amorphous SiO2 with 4.1 OH per nm², carrying the product of O-H* + Ru(cymene)(chd) → O-Ru(cymene)(chd·H)*, H2 adsorbed, 1.45 nm² cell | rev-vdW-DF2//r²SCAN+rVV10 (remark: not checked against measurements; one patch of a glass that a learned potential made; the precursor's own reaction is doubtful; the slab has a lower form) | energy of molecular adsorption, with negative values meaning bound: -0.13 eV
TiN(111) ending in a complete oxygen layer at the would-be nitrogen sites, with every third O atom bonded to H, dimethylbis(methylcyclopentadienyl)hafnium adsorbed, surface cell area 1.62 nm² | transition-state theory on optB88-vdW//r²SCAN+rVV10 (remark: not checked against measurements) | activation energy of non-dissociative desorption at 250 °C (Arrhenius): 1.04 eV | lg(k_des/s⁻¹), molecular desorption, T = 150 °C: 5.1 | lg(k_des/s⁻¹), molecular desorption, T = 250 °C: 7.5 | lg(k_des/s⁻¹), molecular desorption, T = 350 °C: 9.1 | lg(k_des/s⁻¹), molecular desorption, T = 450 °C: 10.2
clean Ru(0001), RuO4 adsorbed on a full inhibitor layer of benzaldehyde (bound by benzaldehyde → C7H5O* + ½ H2; 2.5 per nm²), surface cell area 1.57 nm² | r²SCAN+rVV10 (remark: not checked against measurements) | energy of molecular adsorption, with negative values meaning bound: -1.98 eV
amorphous HfO2 with 6.7 × 10¹⁴ F atoms/cm², reaction Ru(tmm)(CO)3 → Ru(tmm)(CO)2* + CO (Ru(tmm)(CO)3 = tricarbonyl(trimethylenemethane)ruthenium) at a full inhibitor layer of aniline (bound by aniline → aniline*; 3.3 per nm²), less one molecule per cell,, surface cell area 1.19 nm² | optB88-vdW//r²SCAN+rVV10 (remark: not checked against measurements; one patch of a glass that a learned potential made; the slab has a lower form) | energy of the transition state with respect to the separated reactants: 0.97 eV | E_a from the adsorbed state: 1.93 eV | inhibitor-induced shift in transition-state energy (inhibited minus uninhibited surface, each at its best site): 0.40 eV | reaction energy to the adsorbed products, relative to the separated reactants: 0.67 eV | reaction energy between isolated reactants and isolated products: 1.06 eV
clean W(110), reaction MoOCl4 → MoOCl3* + Cl* at a full inhibitor layer of butanethiol (bound by BuSH → C4H9S* + ½ H2; 6.1 per nm²), supercell area 1.48 nm², p_gas = 10 Pa | transition-state theory on r²SCAN+rVV10 (remark: not checked against measurements; each molecule is taken to wait as the bound ion; from a constrained structure, not a true saddle; the inhibitors move aside, over an unknown barrier; the top may be a constrained point on the way into the layer; with estimated vibrations) | log10 of the back-reaction rate constant in s⁻¹ at 400 °C: -0.4
clean Cu(111), reaction Ru(EtCp)2 → C14H17Ru* + H* (by C-H scission; Ru(EtCp)2 = bis(ethylcyclopentadienyl)ruthenium) at a full inhibitor layer of p-toluidine (bound by toluidine → C7H8N* + ½ H2; 4.0 per nm²), less one molecule per cell,, surface cell area 1.48 nm² | optB88-vdW//r²SCAN+rVV10 (remark: not checked against measurements; an unconfirmed saddle; the inhibitors move aside, over an unknown barrier) | energy of the transition state with respect to the separated reactants: 0.13 eV | E_a from the adsorbed state: 1.16 eV | inhibitor-induced shift in transition-state energy (inhibited minus uninhibited surface, each at its best site): -0.04 eV